DFT results

Task: estimate the HSEsol result for a two-dimensional (2D) nanosheet of SnTiHf2S8 (+1% in-plane uniaxial strain perpendicular to the shortest lattice vector) (remark: doubtful: the step to a band edge, which was taken from another method's bands, may not hold here).
Answer: ionisation energy 6.95 eV

Q: What does rSCAN give for a two-dimensional (2D) nanosheet of Bi2As2SeTe5 (remark: doubtful)?
A: The ionisation energy is 5.09 eV.

Q: What does r2SCAN+D3(BJ) give for a two-dimensional (2D) nanosheet of Sb2SeTe2 (ε_biax = +3.6% in plane) (remark: doubtful)?
A: The ionisation energy is 5.29 eV.

Q: What does DFT-LDA give for a two-dimensional (2D) nanosheet of As2Se3?
A: The ionisation energy is 5.40 eV.

Task: estimate the SCAN result for a two-dimensional (2D) nanosheet of ordered Sn0.5Ge0.5Se2 (ε_biax = -1.2% in plane).
Answer: ionisation energy 5.85 eV

Q: What does HSEsol give for a two-dimensional (2D) nanosheet of BP?
A: The ionisation energy is 5.43 eV.

Q: What does PW91 give for a two-dimensional (2D) nanosheet of PtSnZr2Se8?
A: The ionisation energy is 5.44 eV.

Task: estimate the GGA-PBE result for a two-dimensional (2D) nanosheet of GeSb2Te4 (remark: doubtful).
Answer: ionisation energy 5.14 eV